Yb2AgRu3Si4 [C222] by TPSS (remark: doubtful: it includes the strain energy of another functional's geometry) -> formation enthalpy -0.64 eV atom⁻¹
Ca2NbO4 [I4/mmm] by PBEsol+DMFT -> computed energy band gap 0.00 eV
In3P2As [Imm2, no. 44] by DFT (PBEsol) (remark: doubtful: the gap is so narrow that the bands may be inverted) -> hole effective mass mh* harmonically averaged over directions 0.055 m_0
AlTi4 [I4/m, no. 87], on the lattice of Zr4Al by DFT (PBEsol) -> orientation-averaged ρλ product 18.91 10⁻¹⁶ Ω m², in-plane ρ0 × λ (⊥ c) 18.04 10⁻¹⁶ Ω m², ρ0λ along c 20.93 10⁻¹⁶ Ω m²
ZrSeTe [P-3m1, no. 164] by DFT-LDA (remark: without LO-TO splitting) -> top zone-centre optical mode 249 cm-1
GaCuGe [F-43m, no. 216] by OFR2 -> V/N 16.0 Å³/atom
ordered In0.5Ga0.5SeI [Cm, no. 8], +1.5% biaxial strain in the (010) plane, other dimensions held by rVV10 -> frequency of the lowest Γ-point optical mode (negative values denote imaginary frequencies) 27.16 cm-1
Ga2InYN4 [I-4, no. 82], -1.2% biaxial strain in the (001) plane by DFT (PBEsol) -> static k value 12.4
Pd2Fe7 [P-31m] by TM (remark: doubtful: the cells may be in different spin or electronic states, so their differences needn't come from the stated change) -> V/N 12.6 Å³/atom
In2O3 [P63/mmc, no. 194] by DFT (PBEsol) -> frequency of the lowest Γ-point optical mode (negative values denote imaginary frequencies) 66.50 cm-1
MoTaN2 [P321, no. 150] by PET-OMAD-S (machine-learned potential) -> G_VRH 119.8 GPa, Hill Young's modulus EH 318.4 GPa, elastic constant C11 432.5 GPa, elastic constant C12 286.6 GPa, elastic constant C13 186.6 GPa, elastic constant C33 612.6 GPa
Si3Ni2 [I4/mmm, no. 139] by DFT (PBEsol) -> computed energy band gap 0.00 eV